Calculated properties

Q: What does SevenNet-0 (machine-learned potential) give for AuCoAs [P-62m] (remark: doubtful: it relaxed to a cell whose proportions differ from the given one's by over 8%; without LO-TO splitting)?
A: The maximum zone-center phonon frequency (no LO-TO splitting) is 211 1/cm.